Task: estimate the RPA result for Li3Al2 in R-3m (on the r2SCAN structure).
Answer: atomization energy per atom 2.36 eV per atom

Q: What does r2SCAN give for fluorite-type AuGa₂?
A: The atomization energy per atom is 3.26 eV per atom.